Relaxed structures from a DFT study of interstitial F at the In core of the 30° Shockley partial in InP (F-43m)

They can include metastable forms and reference structures, such as a clean host or a free molecule. Learned potentials proposed many of the starting structures, and made any amorphous part.

The defect in the dipole's cell (FIn288P288, charge -3), relaxed in r2SCAN:
577
Lattice="22.3452 -20.4671 0.9988 21.172 20.4671 -0.9253 0 0 16.707" pbc="T T T"
P 13.009 9.79 -0.397
In 29.924 10.682 -0.354
In 27.558 7.243 -0.257
P 27.528 9.791 -0.259
In 15.434 10.627 -0.271
P 17.901 6.386 -0.228
P 25.156 6.38 -0.197
In 20.314 7.229 -0.192
P 20.291 9.786 -0.206
In 22.705 10.642 -0.201
P 15.463 13.193 -0.245
P 22.709 13.193 -0.159
In 17.89 14.039 -0.166
In 25.124 14.061 -0.196
In 25.221 3.828 -0.137
P 17.95 16.597 -0.07
P 25.147 16.602 -0.108
In 20.38 17.467 -0.044
In 13.462 -2.979 0.195
In 27.978 -2.995 0.243
P 11.096 -3.867 0.343
P 30.524 -7.241 0.403
In 11.14 -6.392 0.398
P 32.972 -3.756 0.391
In 32.943 -6.344 0.496
P 8.743 -7.256 0.618
In 6.378 -2.943 0.76
In 35.415 -2.93 0.852
In 4.204 0.391 1.007
P 42.909 -0.443 1.136
P 6.535 -0.46 1.233
In 40.545 0.434 1.191
P 35.599 -0.387 1.269
P 4.443 2.962 1.299
In 6.93 3.702 1.484
In 35.93 3.908 1.525
P 6.946 6.309 1.51
P 35.973 6.453 1.555
In 9.368 7.176 1.643
P 33.523 3.141 1.699
In 31.136 7.332 1.715
P 31.13 9.862 1.727
In 11.792 10.657 1.673
P 9.744 -0.524 1.796
P 11.892 2.917 1.769
P 14.251 6.378 1.771
P 28.763 6.399 1.83
P 16.659 9.785 1.825
In 26.32 10.649 1.837
P 19.195 2.981 1.945
In 14.286 3.805 1.854
In 28.813 3.845 1.9
P 21.535 6.381 1.901
In 16.667 7.221 1.851
In 23.941 7.234 1.891
P 23.912 9.785 1.884
In 19.078 10.633 1.882
P 19.095 13.191 1.922
P 26.313 13.191 1.879
In 21.515 14.051 1.94
P 31.255 -0.457 1.991
P 26.423 2.972 1.96
In 21.598 3.825 1.962
P 21.561 16.605 2.035
In 23.984 17.484 2.002
P 16.951 -0.422 2.071
P 24.162 -0.448 2.107
In 12.066 0.344 2.087
In 19.337 0.426 2.076
In 26.549 0.418 2.082
P 21.92 -3.839 2.245
In 17.071 -2.972 2.231
P 19.53 -17.475 2.31
In 21.952 -16.62 2.28
P 19.578 -7.232 2.334
In 21.989 -6.395 2.333
P 14.686 -3.83 2.289
In 24.329 -3.002 2.266
In 33.492 0.674 2.332
P 22.012 -14.059 2.353
In 17.209 -13.176 2.396
In 24.441 -13.225 2.379
P 24.449 -10.659 2.388
P 17.202 -10.626 2.408
In 19.612 -9.786 2.371
P 26.855 -7.269 2.397
In 14.741 -6.373 2.381
P 29.222 -3.849 2.361
In 9.91 -2.952 2.448
In 31.636 -2.961 2.405
In 12.373 -9.778 2.508
In 26.878 -9.838 2.455
P 12.349 -7.243 2.482
In 29.272 -6.413 2.471
P 31.728 -10.699 2.579
P 34.159 -7.225 2.61
In 7.545 -6.392 2.727
In 36.593 -6.404 2.829
P 7.54 -3.874 2.817
P 36.651 -3.839 2.92
In 39.102 -3.008 3.025
P 2.95 -0.43 3.09
In 0.588 0.432 3.17
P 39.342 -0.456 3.254
In 36.962 0.381 3.349
In 8.165 0.258 3.596
P 8.175 2.88 3.602
P 37.099 2.964 3.569
In 34.771 7.313 3.651
In 10.606 3.725 3.814
In 32.376 4.011 3.808
P 10.598 6.322 3.754
P 32.346 6.534 3.794
In 13.006 7.21 3.841
P 13.012 9.791 3.778
In 29.919 10.693 3.829
In 27.55 7.255 3.918
P 27.524 9.8 3.919
In 15.435 10.634 3.902
P 15.459 13.201 3.926
P 15.554 2.982 3.966
P 30.037 2.977 3.966
In 17.959 3.825 4.02
In 25.207 3.831 4.038
P 17.902 6.385 3.951
P 25.152 6.384 3.98
In 20.315 7.228 3.986
P 20.293 9.785 3.973
In 22.707 10.64 3.978
P 22.711 13.191 4.02
In 17.887 14.043 4.012
In 25.126 14.058 3.982
In 15.722 0.425 4.145
In 30.113 0.399 4.112
P 22.813 2.97 4.062
P 17.945 16.602 4.114
P 25.148 16.6 4.072
In 20.375 17.471 4.135
P 27.73 -0.454 4.196
P 13.354 -0.433 4.187
P 20.552 -0.433 4.179
In 22.942 0.416 4.177
P 18.294 -3.827 4.329
In 20.693 -2.985 4.32
P 23.144 -17.474 4.363
In 18.325 -16.62 4.405
In 25.594 -16.643 4.384
In 20.811 -13.209 4.444
P 23.208 -7.25 4.431
In 18.36 -6.378 4.418
P 25.559 -3.859 4.374
In 13.464 -2.977 4.375
In 27.97 -3 4.42
P 18.395 -14.058 4.471
P 25.645 -14.073 4.469
P 20.817 -10.648 4.459
In 15.993 -9.77 4.501
In 23.236 -9.811 4.472
P 15.959 -7.224 4.467
In 25.628 -6.42 4.472
P 11.099 -3.869 4.523
P 32.979 -3.736 4.547
In 28.091 -13.272 4.579
P 28.1 -10.688 4.556
P 13.588 -10.615 4.587
In 30.521 -9.821 4.649
P 30.528 -7.237 4.577
In 11.142 -6.392 4.579
In 32.944 -6.328 4.666
P 8.742 -7.247 4.798
In 6.382 -2.957 4.939
In 35.445 -2.976 5.015
In 33.577 0.669 5.132
In 4.19 0.407 5.188
P 42.885 -0.437 5.316
P 6.518 -0.461 5.389
In 40.51 0.43 5.373
P 35.812 -0.47 5.475
P 4.445 2.971 5.477
In 6.93 3.723 5.658
In 35.955 3.917 5.663
P 6.945 6.322 5.684
P 35.981 6.46 5.718
In 9.37 7.176 5.821
In 11.792 10.656 5.847
P 11.894 2.925 5.945
P 33.566 3.119 5.86
P 14.252 6.381 5.949
In 31.132 7.339 5.89
P 31.129 9.867 5.907
P 9.747 -0.512 5.988
In 14.289 3.808 6.032
In 28.804 3.85 6.024
P 28.759 6.404 5.999
In 16.667 7.225 6.027
P 16.657 9.79 6
In 26.321 10.649 6.019
P 19.197 2.98 6.125
P 26.417 2.974 6.128
In 21.6 3.824 6.144
P 21.536 6.38 6.081
In 23.943 7.234 6.071
P 23.913 9.785 6.063
In 19.077 10.635 6.059
P 19.094 13.193 6.099
P 26.314 13.191 6.059
In 21.514 14.053 6.116
P 31.46 -0.38 6.191
P 21.559 16.607 6.211
In 23.983 17.486 6.179
P 24.139 -0.451 6.284
P 16.956 -0.422 6.25
In 12.073 0.357 6.263
In 19.342 0.425 6.259
In 26.516 0.421 6.255
P 21.917 -3.84 6.422
In 17.073 -2.973 6.409
In 24.326 -3.003 6.443
P 19.522 -17.476 6.48
In 21.947 -16.622 6.455
P 22.012 -14.059 6.529
In 19.614 -9.784 6.546
P 19.578 -7.231 6.51
In 21.988 -6.395 6.51
P 14.688 -3.831 6.467
P 29.25 -3.825 6.529
In 17.216 -13.172 6.566
In 24.442 -13.224 6.556
P 24.452 -10.657 6.565
P 17.203 -10.623 6.583
In 26.883 -9.833 6.632
P 26.866 -7.261 6.574
In 14.742 -6.374 6.558
In 29.285 -6.396 6.643
In 9.905 -2.954 6.621
In 31.665 -2.913 6.566
In 12.374 -9.779 6.685
P 12.351 -7.245 6.66
P 31.728 -10.7 6.756
P 34.158 -7.228 6.778
In 7.546 -6.395 6.91
In 36.594 -6.418 7.013
P 7.54 -3.876 7
P 36.648 -3.856 7.11
In 39.091 -3.001 7.207
P 2.942 -0.428 7.268
In 0.577 0.431 7.347
P 39.321 -0.448 7.46
In 36.959 0.458 7.553
In 8.025 0.259 7.673
P 37.112 3.012 7.739
P 8.161 2.878 7.767
In 34.772 7.301 7.817
In 32.337 3.976 7.907
P 10.594 6.314 7.932
In 10.599 3.712 7.993
P 32.351 6.504 7.95
In 13.002 7.208 8.019
P 13.009 9.791 7.956
In 29.924 10.683 8.016
P 15.553 2.982 8.144
P 29.996 3.01 8.122
P 17.901 6.387 8.127
In 27.557 7.246 8.098
P 20.291 9.786 8.149
P 27.528 9.793 8.098
In 15.434 10.63 8.083
P 15.46 13.197 8.109
In 30.104 0.459 8.177
P 22.823 2.97 8.242
In 17.957 3.827 8.197
In 25.22 3.829 8.219
P 25.156 6.381 8.16
In 20.314 7.229 8.163
In 22.705 10.642 8.155
P 22.709 13.193 8.197
In 17.887 14.045 8.19
In 25.124 14.061 8.16
P 25.147 16.602 8.249
P 27.744 -0.448 8.337
In 15.72 0.424 8.319
P 17.942 16.604 8.291
In 20.374 17.47 8.313
P 13.352 -0.434 8.361
P 20.561 -0.431 8.363
In 22.953 0.416 8.369
P 23.138 -17.475 8.54
P 25.569 -3.852 8.548
P 18.296 -3.827 8.507
In 13.462 -2.979 8.549
In 20.695 -2.984 8.499
In 18.349 -16.606 8.581
In 25.591 -16.646 8.565
P 25.643 -14.075 8.647
P 18.398 -14.047 8.647
In 20.815 -13.202 8.621
P 20.819 -10.642 8.635
In 23.239 -9.807 8.647
P 15.958 -7.227 8.645
P 23.212 -7.246 8.606
In 18.36 -6.379 8.595
In 25.632 -6.414 8.645
In 27.983 -2.995 8.585
P 28.098 -10.692 8.734
In 15.991 -9.774 8.676
P 11.096 -3.868 8.698
P 32.967 -3.759 8.713
In 28.09 -13.277 8.761
P 13.587 -10.625 8.762
In 30.518 -9.825 8.825
P 30.523 -7.241 8.753
In 11.141 -6.392 8.755
In 32.943 -6.349 8.839
P 8.744 -7.255 8.979
In 6.378 -2.942 9.116
In 35.411 -2.984 9.182
In 4.205 0.39 9.365
P 42.883 -0.439 9.499
P 6.537 -0.459 9.59
P 35.674 -0.434 9.584
In 40.511 0.434 9.558
P 4.442 2.961 9.655
In 6.93 3.702 9.838
In 35.961 3.925 9.835
P 6.946 6.308 9.864
P 35.975 6.464 9.897
In 33.459 0.675 9.981
P 33.536 3.182 9.974
In 9.367 7.176 9.997
In 11.791 10.658 10.026
P 9.745 -0.526 10.149
P 11.892 2.917 10.123
P 14.251 6.379 10.125
In 31.158 7.295 10.073
P 31.139 9.832 10.085
In 14.285 3.805 10.208
In 28.818 3.846 10.229
P 28.77 6.397 10.183
In 16.666 7.224 10.205
In 23.941 7.234 10.246
P 16.657 9.788 10.179
P 23.912 9.785 10.239
In 19.076 10.635 10.236
In 26.32 10.648 10.193
P 26.314 13.19 10.234
P 31.256 -0.48 10.277
P 19.196 2.98 10.3
P 26.433 2.969 10.312
In 21.598 3.825 10.318
P 21.535 6.381 10.256
P 19.093 13.194 10.276
In 21.513 14.053 10.293
P 16.95 -0.423 10.426
In 12.066 0.344 10.441
In 19.336 0.425 10.433
In 26.581 0.416 10.443
P 21.558 16.606 10.389
In 23.982 17.485 10.356
P 24.185 -0.444 10.464
In 21.945 -16.621 10.635
P 14.685 -3.833 10.643
P 21.926 -3.836 10.599
In 17.07 -2.974 10.585
In 24.336 -2.999 10.62
P 19.518 -17.473 10.665
P 22.009 -14.059 10.706
In 17.214 -13.172 10.744
In 24.439 -13.224 10.733
P 24.449 -10.658 10.742
In 19.614 -9.783 10.723
P 26.858 -7.267 10.75
P 19.581 -7.23 10.687
In 14.74 -6.377 10.734
In 21.992 -6.393 10.686
P 29.229 -3.846 10.709
In 31.653 -2.989 10.742
P 17.203 -10.623 10.76
In 26.879 -9.837 10.808
P 12.349 -7.251 10.836
In 29.276 -6.413 10.822
In 9.911 -2.953 10.803
P 31.727 -10.699 10.932
In 12.373 -9.786 10.861
P 34.156 -7.223 10.96
In 7.545 -6.392 11.086
In 36.59 -6.406 11.186
P 7.54 -3.875 11.172
P 36.636 -3.835 11.28
In 39.085 -2.993 11.38
P 2.941 -0.429 11.444
In 0.578 0.432 11.524
P 39.256 -0.433 11.615
In 36.87 0.449 11.736
P 37.073 3.007 11.925
In 8.172 0.258 11.954
P 8.177 2.88 11.956
In 34.772 7.298 12.003
F 33.474 0.762 12.1
P 10.598 6.324 12.108
P 32.369 6.45 12.145
P 13.011 9.794 12.133
In 10.606 3.727 12.168
In 32.389 3.903 12.153
In 13.006 7.212 12.194
In 29.927 10.678 12.181
P 15.553 2.982 12.32
P 30.029 2.98 12.315
P 17.902 6.385 12.304
P 25.155 6.382 12.333
In 20.314 7.228 12.34
In 27.555 7.249 12.273
P 20.292 9.785 12.325
P 27.528 9.795 12.272
In 15.433 10.638 12.257
In 22.705 10.64 12.331
P 15.455 13.207 12.284
In 25.125 14.059 12.335
In 30.199 0.43 12.431
P 22.82 2.969 12.415
In 17.958 3.825 12.374
In 25.215 3.829 12.39
P 22.71 13.191 12.373
In 17.884 14.049 12.364
P 25.149 16.6 12.424
P 13.354 -0.435 12.54
P 20.56 -0.432 12.532
P 27.804 -0.445 12.546
In 15.721 0.424 12.498
In 22.953 0.415 12.531
P 17.936 16.61 12.464
In 20.37 17.474 12.488
P 23.139 -17.475 12.717
In 25.59 -16.643 12.738
P 25.571 -3.852 12.727
P 18.296 -3.828 12.682
In 13.464 -2.979 12.728
In 20.695 -2.985 12.673
In 18.323 -16.613 12.76
P 18.39 -14.052 12.826
P 25.643 -14.073 12.823
In 20.81 -13.206 12.798
P 20.817 -10.645 12.812
In 23.237 -9.808 12.825
P 15.958 -7.229 12.821
P 23.212 -7.246 12.784
In 18.36 -6.379 12.771
In 25.633 -6.415 12.825
In 27.985 -2.996 12.773
In 28.09 -13.273 12.933
P 28.099 -10.689 12.909
P 13.586 -10.628 12.94
In 15.991 -9.775 12.854
P 30.524 -7.238 12.932
In 11.142 -6.397 12.932
P 11.099 -3.873 12.877
P 32.964 -3.741 12.91
In 30.519 -9.824 13.003
In 32.942 -6.339 13.022
P 8.744 -7.259 13.15
In 6.382 -2.955 13.291
In 35.425 -2.996 13.384
In 4.192 0.407 13.536
P 6.519 -0.459 13.741
P 42.861 -0.432 13.665
In 40.478 0.432 13.719
P 4.445 2.972 13.828
P 35.797 -0.477 13.879
In 6.931 3.723 14.01
P 6.945 6.322 14.037
In 35.976 3.938 14.053
P 35.981 6.474 14.085
In 33.6 0.677 14.207
In 9.37 7.177 14.175
In 31.152 7.302 14.234
In 11.791 10.657 14.203
P 9.748 -0.512 14.342
P 11.894 2.925 14.299
P 33.566 3.185 14.294
P 14.251 6.381 14.302
P 31.137 9.838 14.253
In 14.289 3.809 14.385
In 28.809 3.846 14.397
P 21.536 6.38 14.433
P 28.767 6.397 14.352
In 16.666 7.225 14.38
In 23.943 7.233 14.422
P 16.657 9.79 14.353
P 23.912 9.784 14.415
In 19.077 10.635 14.41
In 26.321 10.647 14.37
P 19.094 13.194 14.447
P 26.314 13.189 14.411
P 19.198 2.98 14.476
P 26.423 2.969 14.48
In 21.601 3.824 14.495
In 21.514 14.054 14.467
In 23.984 17.486 14.529
P 16.956 -0.423 14.602
P 24.163 -0.448 14.63
P 31.38 -0.428 14.597
In 12.074 0.357 14.617
In 19.342 0.425 14.608
In 26.55 0.416 14.601
P 21.56 16.607 14.559
P 19.51 -17.475 14.836
In 21.94 -16.622 14.808
P 14.688 -3.834 14.82
P 21.921 -3.838 14.774
In 17.073 -2.974 14.762
In 24.331 -3.001 14.795
P 22.008 -14.059 14.883
In 17.219 -13.166 14.926
In 24.439 -13.225 14.909
P 24.45 -10.658 14.919
P 17.204 -10.619 14.938
In 19.615 -9.782 14.9
P 26.863 -7.263 14.928
P 19.579 -7.229 14.863
In 14.741 -6.378 14.911
In 21.99 -6.393 14.863
P 29.241 -3.833 14.892
In 12.374 -9.787 15.039
In 26.881 -9.836 14.986
P 12.35 -7.252 15.014
In 29.281 -6.404 15.002
In 9.905 -2.955 14.972
In 31.666 -2.969 14.96
P 31.727 -10.699 15.11
P 34.156 -7.225 15.138
In 7.546 -6.395 15.258
In 36.591 -6.413 15.374
P 7.539 -3.876 15.35
P 36.636 -3.849 15.482
In 39.084 -3.004 15.563
P 2.944 -0.427 15.614
In 0.579 0.433 15.686
P 39.315 -0.449 15.822
In 8.029 0.26 16.028
In 36.961 0.459 15.981
P 8.162 2.878 16.12
P 37.109 3.017 16.125
In 34.77 7.303 16.191
In 10.599 3.713 16.346
P 10.594 6.314 16.285
P 32.348 6.509 16.327
In 32.328 3.982 16.368
In 13.002 7.208 16.372
P 15.553 2.982 16.496
P 29.99 3.006 16.496
In 17.958 3.826 16.549
In 30.107 0.459 16.622
P 22.823 2.97 16.592
P 13.353 -0.434 16.714
P 20.562 -0.432 16.71
P 27.741 -0.448 16.705
In 15.72 0.424 16.672
In 22.955 0.415 16.71
P 23.138 -17.474 16.888
In 18.347 -16.604 16.945
In 25.591 -16.645 16.916
In 18.36 -6.379 16.949
P 25.565 -3.854 16.903
P 18.296 -3.827 16.86
In 20.695 -2.985 16.85
P 25.643 -14.075 17
P 18.398 -14.046 17.006
In 20.815 -13.202 16.976
P 20.819 -10.642 16.989
In 15.991 -9.773 17.033
In 23.238 -9.807 17.001
P 15.958 -7.227 16.999
P 23.21 -7.246 16.96
In 25.63 -6.415 17.001
In 28.09 -13.277 17.114
P 28.098 -10.692 17.088
P 13.586 -10.624 17.12
In 30.518 -9.824 17.18
